Q: What does r2SCAN give for vacant O site near the boundary between non-crystalline HfO$_2$ and non-crystalline Al$_2$O$_3$ (0.1 Å into the amorphous Al2O3 from interface 1, at a site bonded to 1 Al + 2 Hf) (remark: one site in one model; one charge is only metastable; the glass itself may hold the carrier; the defect moves or rebonds away from this site; a nearby site is lower; a lower state of another sort isn't counted; a lower structure may be missing; the same calculation in HSE06 missed its lab check)?
A: The thermodynamic charge-state transition energy (+2/+1) measured from the valence band top of amorphous HfO$_2$ is 5.03 eV.

Q: What does HSE06 give for substitutional Ta on an Hf site near the amorphous HfO$_2$/amorphous SiO$_2$ interface (0.1 Å into the amorphous HfO2 from interface 2, at a site bonded to 7 O) (remark: one site in one model; the glass itself may hold the carrier; includes a wider rearrangement of the stack; not converged with the cell's size; this method missed its lab check)?
A: The thermodynamic charge-state transition energy (-1/-3) measured from the valence band top of amorphous HfO$_2$ is 4.75 eV, the separation between the amorphous HfO$_2$ conduction-band edge and the -1/-3 trap level, E$_C$ − E$_t$ is 0.81 eV, the thermodynamic charge-state transition energy (-1/-3) measured from the valence band top of amorphous SiO$_2$ is 5.21 eV, the separation between the amorphous SiO$_2$ conduction-band edge and the -1/-3 trap level, E$_C$ − E$_t$ is 2.26 eV, the thermodynamic charge-state transition energy (-3/-4) measured from the valence band top of amorphous HfO$_2$ is 5.50 eV and the separation between the amorphous HfO$_2$ conduction-band edge and the -3/-4 trap level, E$_C$ − E$_t$ is 0.05 eV.